Computed values

We ran r2SCAN+rVV10 on monoclinic HfPoSe4 (P2/m) and found that its mean distance from the Po site to its 6 nearest neighbours is 2.848 Å.